DFT results

* Au3GeP7 (P2_1/m), mobile electrons: r2SCAN + SOC (remark: The undoped crystal's own electrons and holes change the coefficient by 10 μV/K or more up to 10²⁰ per cm³ at 300 K, up to 10²⁰ at 600 K and up to 10²¹ at 900 K, and the second set's often at heavier doping and lower temperature too. Those values, of which some even have their sign reversed, hang on the overlap, and on giving electrons and holes the same relaxation time. r2SCAN can close a real gap. HSE06 gives these bands no gap) Seebeck coefficient at 600 K and a carrier concentration of 1e+18 cm⁻³ 8 uV/K, Seebeck coefficient at 600 K and a carrier concentration of 1e+19 cm⁻³ 7 uV/K, Seebeck coefficient at 600 K and a carrier concentration of 1e+20 cm⁻³ -4 uV/K, Seebeck coefficient at 600 K and a carrier concentration of 1e+21 cm⁻³ -40 uV/K
* Sn2P2S6 (tin thiohypodiphosphate) (R-3), free holes: HSE06 + SOC Seebeck coefficient at 600 K and a carrier concentration of 1e+18 cm⁻³ 695 uV/K, Seebeck coefficient at 600 K and a carrier concentration of 1e+19 cm⁻³ 497 uV/K, Seebeck coefficient at 600 K and a carrier concentration of 1e+20 cm⁻³ 300 uV/K, Seebeck coefficient at 600 K and a carrier concentration of 1e+21 cm⁻³ 116 uV/K
* Mg2Si2AsP3 (C2), mobile electrons: HSE06 + SOC Seebeck coefficient at 600 K and a carrier concentration of 1e+18 cm⁻³ -450 uV/K, Seebeck coefficient at 600 K and a carrier concentration of 1e+19 cm⁻³ -257 uV/K, Seebeck coefficient at 600 K and a carrier concentration of 1e+20 cm⁻³ -108 uV/K
* Mg2ScNbN4 (P2/m), holes: r2SCAN + SOC (remark: The undoped crystal's own electrons and holes change the coefficient by 10 μV/K or more up to 10¹⁸ per cm³ at 600 K and up to 10¹⁹ at 900 K, and the second set's often at heavier doping and lower temperature too. Those values, of which some even have their sign reversed, hang on the gap, and on giving electrons and holes the same relaxation time. r2SCAN usually makes a gap too narrow. HSE06 gives these bands a gap of 1.08 eV) Seebeck coefficient at 600 K and a carrier concentration of 1e+18 cm⁻³ 489 uV/K, Seebeck coefficient at 600 K and a carrier concentration of 1e+19 cm⁻³ 463 uV/K, Seebeck coefficient at 600 K and a carrier concentration of 1e+20 cm⁻³ 280 uV/K, Seebeck coefficient at 600 K and a carrier concentration of 1e+21 cm⁻³ 131 uV/K
* wurtz-stannite Cu2CdSiS4, free holes: r2SCAN + SOC Seebeck coefficient at 600 K and a carrier concentration of 1e+18 cm⁻³ 684 uV/K, Seebeck coefficient at 600 K and a carrier concentration of 1e+19 cm⁻³ 486 uV/K, Seebeck coefficient at 600 K and a carrier concentration of 1e+20 cm⁻³ 297 uV/K, Seebeck coefficient at 600 K and a carrier concentration of 1e+21 cm⁻³ 147 uV/K
* Ba2ZnZrS5 (Cmc2_1), mobile electrons: r2SCAN + SOC Seebeck coefficient at 600 K and a carrier concentration of 1e+18 cm⁻³ -582 uV/K, Seebeck coefficient at 600 K and a carrier concentration of 1e+19 cm⁻³ -384 uV/K, Seebeck coefficient at 600 K and a carrier concentration of 1e+20 cm⁻³ -190 uV/K, Seebeck coefficient at 600 K and a carrier concentration of 1e+21 cm⁻³ -40 uV/K
* Hf2TiPd4As4 (Pm), mobile electrons: r2SCAN + SOC (remark: The undoped crystal's own electrons and holes change the coefficient by 10 μV/K or more up to 10²⁰ per cm³ at 300 K, up to 10²¹ at 600 K and up to 10²¹ at 900 K, and the second set's often at heavier doping and lower temperature too. Those values, of which some even have their sign reversed, hang on the overlap, and on giving electrons and holes the same relaxation time. r2SCAN can close a real gap. HSE06 gives these bands no gap) Seebeck coefficient at 600 K and a carrier concentration of 1e+18 cm⁻³ 20 uV/K, Seebeck coefficient at 600 K and a carrier concentration of 1e+19 cm⁻³ 19 uV/K, Seebeck coefficient at 600 K and a carrier concentration of 1e+20 cm⁻³ 6 uV/K, Seebeck coefficient at 600 K and a carrier concentration of 1e+21 cm⁻³ -51 uV/K
* Sc2O2Te (I4/mmm), free holes: HSE06 + SOC Seebeck coefficient at 600 K and a carrier concentration of 1e+18 cm⁻³ 426 uV/K, Seebeck coefficient at 600 K and a carrier concentration of 1e+19 cm⁻³ 454 uV/K, Seebeck coefficient at 600 K and a carrier concentration of 1e+20 cm⁻³ 265 uV/K, Seebeck coefficient at 600 K and a carrier concentration of 1e+21 cm⁻³ 81 uV/K
* hexagonal tungsten bronze-type aluminum fluoride, mobile electrons: r2SCAN + SOC Seebeck coefficient at 600 K and a carrier concentration of 1e+18 cm⁻³ -514 uV/K, Seebeck coefficient at 600 K and a carrier concentration of 1e+19 cm⁻³ -318 uV/K, Seebeck coefficient at 600 K and a carrier concentration of 1e+20 cm⁻³ -139 uV/K
* ordered Hg0.5Zn0.5Se (P-4m2), mobile electrons: HSE06 + SOC Seebeck coefficient at 600 K and a carrier concentration of 1e+18 cm⁻³ -264 uV/K, Seebeck coefficient at 600 K and a carrier concentration of 1e+19 cm⁻³ -106 uV/K
* BaLa2ZnO5 (I4/mcm), free holes: HSE06 + SOC Seebeck coefficient at 600 K and a carrier concentration of 1e+18 cm⁻³ 666 uV/K, Seebeck coefficient at 600 K and a carrier concentration of 1e+19 cm⁻³ 469 uV/K, Seebeck coefficient at 600 K and a carrier concentration of 1e+20 cm⁻³ 281 uV/K, Seebeck coefficient at 600 K and a carrier concentration of 1e+21 cm⁻³ 128 uV/K
* AgC6F5 (Cmcm), electrons: r2SCAN + SOC Seebeck coefficient at 600 K and a carrier concentration of 1e+18 cm⁻³ -757 uV/K, Seebeck coefficient at 600 K and a carrier concentration of 1e+19 cm⁻³ -558 uV/K, Seebeck coefficient at 600 K and a carrier concentration of 1e+20 cm⁻³ -360 uV/K, Seebeck coefficient at 600 K and a carrier concentration of 1e+21 cm⁻³ -160 uV/K